DFT results

| Formula | Symmetry | Method | Remark | Total magnetic moment per atom [μB per atom] |
|---|---|---|---|---|
| BeCu2S4Si | I-42m | r2SCAN meta-GGA | - | 0.00 |
| yttrium copper sulfide (YCu3S3) | R-3 | r2SCAN meta-GGA | - | 0.00 |
| NbMoZn4Ga2 intermetallic | P4/mmm | r2SCAN meta-GGA | the magnetic order is undecided | 0.07 |
| YbMg5Pd intermetallic | Cmcm | r2SCAN meta-GGA | - | 0.00 |
| silicon(IV) oxide (SiO2) | Fddd | r2SCAN meta-GGA | - | 0.00 |
| ordered InSe0.25S0.75 | Pmn2_1 | r2SCAN+rVV10 | - | 0.00 |
| Ni2RhIr2 intermetallic | Immm | r2SCAN meta-GGA | the magnetic order is undecided | 0.30 |
| O16Se7Sr2 | P1 | r2SCAN meta-GGA | - | 0.00 |
| Sb2TeY3 | Immm | r2SCAN+rVV10 | - | 0.00 |
| scandium tungsten oxide (Sc2WO6) | P321 | r2SCANh | - | 0.00 |
| Ra6Zr2Ti3SnO18 | P-3m1 | HSE06 hybrid DFT | - | 0.00 |
| scandium niobium carbide (ScNb5C6) | P-3m1 | r2SCAN meta-GGA | - | 0.00 |
| potassium phosphide (KP3) | P1 | HSE06 hybrid DFT | - | 0.00 |
| Ag2MgSiTe4 | I-4 | r2SCAN meta-GGA | - | 0.00 |
| calcium iridium silicide (CaIr6Si4) | P-6m2 | r2SCAN meta-GGA | - | 0.00 |
| ordered ZnHf0.5Ti0.5N2 | Pc | r2SCAN meta-GGA | - | 0.00 |